{"compound": "reaction of MoO(NH2)2Cl2 with NH3 to form MoO(NH2)3Cl and HCl in the gas phase", "method": "ωB97X-D3(BJ)", "length of the new molybdenum–nitrogen bond in the first reaction product [Å]": 1.92, "Mo–N Mayer bond order in the first product (new bond)": 1.17, "Hirshfeld charge of Mo in the first product [e]": 0.90, "length of the new hydrogen–chlorine bond in the second reaction product [Å]": 1.28, "second-product Mayer bond order for the newly created H–Cl bond": 0.99}